First-principles data

According to r²SCAN+rVV10, the reaction B(CH3)3(g) → B(CH3)2* + CH3* (dissociative adsorption) at two bonded surface atoms (bare Ge and bare Ge) on H-covered Ge(110) surface, apart from the reacting sites (periodic surface cell, 1.36 nm²) has a r(B-Ge), bond formed, in the product geometry of 2.09 angstrom and a r(C-Ge), bond formed, in the product geometry of 1.97 angstrom.